Computed values

| Formula | Symmetry | Theory | Mean atomic volume [Å³/atom] |
|---|---|---|---|
| ordered Mg$_{0.5}$Hg$_{0.25}$Zn$_{0.25}$Se | R3m | r²SCAN | 26 |